First-principles data

According to r²SCAN, Be2Si2As3P [C2] has a Kurtz–Perry effective second-harmonic generation coefficient d_KP of 21.4 pm/V, a maximum SHG coefficient d for parallel pump and harmonic polarizations of 32.1 pm/V and a Miller δ of 0.036 pm/V.
At the r²SCAN level, Mg5Te4Se [P3m1] shows a Kurtz–Perry effective second-harmonic generation coefficient d_KP of 4.19 pm/V, a maximum SHG coefficient d for parallel pump and harmonic polarizations of 7.11 pm/V and a Miller δ of 0.073 pm/V.